First-principles data

compound, case, theory, remark, result
N2H4 adsorbed on the amorphous SiO2 surface carrying 4.1 OH per square nanometre, molecularly adsorbed at 0.69 per nm², HSE06-D3//r²SCAN+rVV10, "the same calculation in r2SCAN+rVV10 missed its lab check; one small patch, and a learned potential made the glass; the surface is metastable, as it has a lower form", "energy of adsorption, negative when adsorption is favorable -1.10 eV"
"splitting of an adsorbed N2 molecule into 2 N adatoms on O-precovered Mo(110), O coverage 10.7 nm⁻²", supercell area of 1.12 nm², rev-vdW-DF2, "the layer has a lower arrangement that the search missed; the barrier may be far too high, as the path may not begin at the reactant's lowest pose; the layer rearranges into a higher form than its reference, and a lower one may exist", "transition-state N–N bond length for the bond being broken 1.71 Å; magnitude of the imaginary frequency at the transition state in the rigid-slab approximation 549 cm-1; q_ads(TS), net Bader charge -1.74 e; ZPE correction to the forward barrier -0.06 eV"
amorphous form of Ga2O3, "O atom (bonded to 3 Ga; 2.56 Å from the defect) at an O vacancy holding one H (charge +1; as H on metal; the missing O was bonded to 3 Ga; nearest metals Ga at 1.7 Å, Ga at 2.5 Å, Ga at 2.6 Å, Ga at 3.6 Å and Ga at 3.6 Å)", r2SCAN, "not checked against measurements; a learned potential made the glass; includes a lasting rearrangement of the glass; without the cell's charged background, about 0.2 eV higher per unit of positive charge; with the core hole its sign may differ", initial-state O 1s core-level shift (CLS) from the mean O binding energy in the defect-free film -0.11 eV; initial-state oxygen 1s core-electron binding energy minus that of the same atom without the defect 0.02 eV
4H-silicon carbide, "Co_C, 4H, C k site, -1 charge state, off-center Co, resembling a vacancy–interstitial pair", PBEsol, "from a small supercell, whose images affect the defect strongly", Co–Si distance (4th to 5th nearest Si among the neighbors of Co and of its initial site) 2.39 Å; Co–Si stretching force constant for the 4th to 5th nearest Si among the neighbors of Co and of its initial site 2.7 eV/Å²; distance r(Co–Si) to the 6th nearest Si (counting atoms neighbouring Co or its site before relaxation) 2.41 Å; stretching constant k(Co–Si) for the 6th nearest Si among atoms neighboring Co or its starting site 2.2 eV/Å²; distance r(Co–Si) to the 7th nearest Si (counting atoms neighbouring Co or its site before relaxation) 3.48 Å; stretching constant k(Co–Si) for the 7th nearest Si among atoms neighboring Co or its starting site 0.4 eV/Å²
CuCl adsorbed on Al-terminated θ-CuAl2(001) precovered with 2.7 Al per nm², supercell area of 1.46 nm², rev-vdW-DF2, this method missed its lab check on clean surfaces; the surface itself rearranges; an adsorbed state may be short-lived, Ead (negative = bound) -3.86 eV
the aqueous cleavage of the Si-N bond of Si(NH2)3-NHSi(NH2)3 (a cluster model of silicon nitride) by water (helped by H3PO4), "3 further explicit waters, etchant at 1 mol/L, associative path", ωB97M-V/SMD//B3LYP-D4, this method missed its lab check, ΔE_elec of the reactant complex vs. separated reactants -102.8 kJ mol⁻¹; electronic energy change from the separated reactants to the first transition state (forming the Si-O bond) -92.6 kJ mol⁻¹; electronic energy of the first intermediate (adduct) relative to the separated reactants -115.1 kJ mol⁻¹; electronic energy of the second saddle point (H transfer) relative to the separated-reactant asymptote -108.3 kJ mol⁻¹; ΔE_elec of INT2 (adduct) vs. separated reactants -126.6 kJ mol⁻¹; electronic energy of TS3 (H transfer) relative to the separated reactants -100.5 kJ mol⁻¹
H–O bond scission of OH* to H* + O* over the Al/Ir termination of IrAl(110), -, harmonic transition-state theory on rev-vdW-DF2, this method missed its lab check on barriers, "log10 of the forward rate constant in s⁻¹ at 200 °C 5.2; log10 of the forward rate constant in s⁻¹ at 300 °C 6.5; log10 of the forward rate constant in s⁻¹ at 400 °C 7.4; log₁₀(k_−1/s⁻¹), reverse step, per site with θ = 1 for each reacting adsorbate, T = 300 °C 1.8"
gas-phase dissociative electron attachment e⁻ + Si(iBu)Cl3 → Si(iBu)Cl2⁻ + Cl, -, r²SCAN-D4//ωB97X-D3(BJ), not checked against measurements, thermodynamic threshold (T = 0 K) 2.64 eV
"hydroxylated monoclinic ZrO2(-111), with 4.5 bridging OH per nm²", "Si atom (in C3H9Si; bonded to 3 C, and to O of the surface) of the adsorbed product of the step O-H* + SiMe3(NMe2) → O-SiMe3* + HNMe2, coverage 0.75 per nm²", PBEsol ΔSCF on r²SCAN+rVV10 geometries, not checked against measurements; the product may have lower forms, Si 2p3/2 XPS chemical shift vs. Si bonded to N and 3 C in gas-phase DMATMS -0.46 eV
prereaction complex for the ligand exchange AlCl3(g) + AlH(CH3)2(g) → AlHCl2(g) + Al(CH3)2Cl(g), multiplicity = 1, r²SCAN-D4//ωB97X-D3(BJ), not checked against measurements, 298 K enthalpy referenced to the isolated reactants -124.9 kJ mol⁻¹
8-formula-unit SrHfO3 perovskite supercell with 4 Ba substituted for Sr, "one quasi-random cell, stress-free, space group Pmm2", r²SCAN+rVV10, not checked against measurements, maximum displacement d_max of O from its ideal site 0.34 Å
Σ3 (111)[1-10] symmetric tilt grain boundary in fluorite CoSi2, -, RPBE, not checked against measurements; may include another fault beside the boundary; a lower structure may exist, γGB 0.838 J m⁻²
bare NiAl(110), "surface Al atom (bonded to 6 Ni and 2 Al, and to N of the adsorbate; 0.2 Å above the adsorbate-free surface's top heavy atom) beside intact adsorbed pyridine, coverage 1.08 per nm²", PBEsol ΔSCF on r²SCAN+rVV10 geometries, "its lab check passed, but had no case like this; its calibration, in a metal, may not carry over", "binding energy of the Al 2p3/2 photoemission line (zero at the Fermi level, calibrated using one measured line) 72.76 eV"
a-Al2O3-coated a-In3GaZn2O8, O atom (bonded to 3 Al at 1.73 to 1.89 Å; 2.9 Å from the defect's centre; 3.2 Å into the amorphous Al2O3 from the interface) at an O vacancy with added N (charge -1; 5.3 Å into the amorphous Al2O3 from the interface) in a stack, r²SCAN ΔSCF on HSE06 geometries, atoms' shifts narrowly missed their lab check; one small model of the interface; includes this model's interface dipole, ΔBE(O 1s) vs. the interior mean of defect-free amorphous In3GaZn2O8 0.23 eV
Mo(C6H6)(CO)⁻ + CO channel of dissociative attachment to Mo(C6H6)(CO)2 in the gas phase, -, ωB97M-V//ωB97X-D3(BJ), not checked against measurements, thermodynamic threshold (T = 0 K) 1.27 eV
decomposition step of surface-bound cyclic CCHCH2CHCHCHCHCH to cyclic CCCH2CHCHCHCHCH plus adsorbed H on Cu(111), -, rev-vdW-DF2, this method missed its lab check, forward activation barrier from the adsorbed reactant 1.10 eV